First-principles data

bilayer of PtSSe (Se-Pt-S from the bottom) on GaS in AbbA AbC stacking, sites lettered from the bottom, anions in capitals, strained to a common lattice by HSE06-D3(BJ) on r2SCAN+rVV10 geometries (remark: not checked against measurements) => electrostatic potential step (vacuum above minus below) -815.1 mV
clean (10-10) face of ZnO in the wurtzite structure, etch step *ZnF + HF(g) → *ZnF-F + H (on 1 O), where F is shared with Zn (HF splitting its H-F bond; once the site has reacted with 1 HF), 1.34 nm² cell by r2SCAN+rVV10 => zero-point correction to the activation barrier (from the adsorbed state) -0.05 eV, zero-point correction to the transition-state energy (relative to the separated reactants) 0.00 eV, zero-point correction to the adsorption energy before reaction 0.06 eV, zero-point correction to the reaction energy (from the separated reactants to the product) 0.10 eV
2H-aluminum nitride, W_{Al}, charge +1, spin 1, about C3v symmetry, nucleus: N with 3 Al at 1.91 Å and 1 W at 2.09 Å, 2.09 Å from the atom with the most spin by HSE => isotropic ¹⁴N hyperfine coupling a -2.62 MHz, axial ¹⁴N hyperfine coupling b (A∥ = a + 2b) -1.25 MHz, quadrupole coupling eQVzz/h of ¹⁴N 0.91 MHz, field-gradient asymmetry η 0.00, net spin on the atom (in its Voronoi cell) 0.092 electrons, net s spin on the atom (in its PAW sphere) -0.001 electrons
amorphous 2:1:2 indium-gallium-zinc oxide, In atom (bonded to 6 O at 2.13 to 2.37 Å), defect-free, quenched sample 7 by HSE06 on r2SCAN geometries (remark: such values missed their lab check, which had only other elements; a learned potential made the glass) => quadrupole coupling C_Q of ¹¹⁵In 157 MHz
bare p(2×2)-reconstructed Si0.5Ge0.5(100) surface with buckled dimers, one impact of a neutral 15 eV Ar atom, incident along the normal, on a line that passes 0.80 Å from Ge at the top and 1.81 Å from Ge 1.5 Å below the top, slab at 0 K, at the moment of the greatest force on the projectile by PBEsol on r2SCAN geometries (remark: not checked against measurements; one trajectory, not a mean) => potential energy (relative to the slab at rest and the projectile far away) 6.82 eV
TiC (Fm-3m), Fe on Ti's site by PBEsol on r2SCAN geometries (remark: not checked against measurements) => solution energy (against bulk Fe and bulk Ti) 3.51 eV
the aqueous cleavage of the Si-O bond of SiF3-OSi(OH)F2 (a cluster model of SiO2) by water (helped by H3PO4), 3 further explicit waters, etchant at 1 mol/L, a second alternative to the lowest path found, associative path by LC-ωPBE-D3(BJ)/SMD//B3LYP-D4 (remark: this method missed its lab check; rough, as a constrained structure stands in for a saddle) => Gibbs energy barrier at 25 °C (largest rise from the reactants or any minimum reached first) 51.0 kJ/mol
clean amorphous InGaZnO4 after addition of HF at 7.7 nm⁻², recoil ejection of H2O from the surface, kick along the outward normal to the group H2O as a whole, which has 1 O-Zn bond to the surface and whose O lies 0.65 Å below the highest atom, 1.16 nm² cell at 0 K, one trajectory after a recoil of 1.765 eV by r2SCAN molecular dynamics (remark: may be off, as the trajectory didn't conserve energy well; a learned potential made the glass) => gain in potential energy (at 133.3 fs) 1.36 eV, gain in potential energy (at 158.8 fs) 1.39 eV
the third intermediate in the aqueous oxidation of the Ge-Si bond of Ge(OH)3-SiH3 (a cluster model of SiGe) by peracetic acid with HF, 3 further explicit waters, etchant at 1 mol/L, its parts already together, multistep oxidation; at this point: with the bond whole by B3LYP-D4/C-PCM => Ge-Si distance (bond to the leaving group) 2.460 Å
ordered AlSb0.5As0.5 (P-4m2), Se_{As}, an ordered alloy by DD-RSH-CAM (remark: this method missed its lab check) => highest stable charge 1 e, lowest stable charge 0.00 e
O-O-bond-conserving cleavage of the Si-N bond of Si(OH)3-N(SiH3)2 by H2O2 in water (cluster model of silicon nitride), 3 further explicit waters, etchant at 1 mol/L, associative path by ωB97M-V/SMD//B3LYP-D4 (remark: this method missed its lab check; the change with temperature is unreliable; ωB97M-V's Si-N barriers are far below those from measured etch rates) => Gibbs energy barrier at 80 °C (largest rise from the reactants or any minimum reached first) 114.9 kJ/mol, log10 of the Eyring rate per bond in s⁻¹ (80 °C, 1 mol/L of etchant) -4.1
a-Ga-Zn-O (cation ratio Ga:Zn = 2:1), O atom (bonded to 2 Ga and 1 Zn; 2.90 Å from the defect) at an O vacancy holding one H (charge +1; as H on metal; the missing O was bonded to 3 Ga; nearest metals Ga at 1.6 Å, Ga at 2.2 Å, Ga at 2.7 Å, Zn at 3.2 Å and Ga at 3.5 Å) by r²SCAN (remark: not checked against measurements; a learned potential made the glass; without the cell's charged background, about 0.2 eV higher per unit of positive charge; with the core hole its sign may differ) => initial-state O 1s binding-energy shift (relative to its element's mean in the defect-free film) 0.12 eV, initial-state O 1s binding-energy shift (relative to the same atom without the defect) 0.01 eV